At the DFT (r2SCAN) level, the C_Si-N_C associate in 4H-SiC (4H polytype, charge 0, Cs symmetry, atom: the defect's C, with 3 C as neighbours) shows a single-atom (Einstein) wavenumber (stiffest axis, with all other atoms held) of 788 cm-1, a single-atom (Einstein) wavenumber (middle axis, with all other atoms held) of 786 cm-1 and a single-atom (Einstein) wavenumber (softest axis, with all other atoms held) of 474 cm-1.

According to hybrid DFT (HSE06), the N_B-O_N associate in h-BN (at the measured lattice, charge +1, Cs symmetry, atom: the defect's N, with 2 N as neighbours) has a single-atom (Einstein) wavenumber (stiffest axis, with all other atoms held) of 1042 cm-1.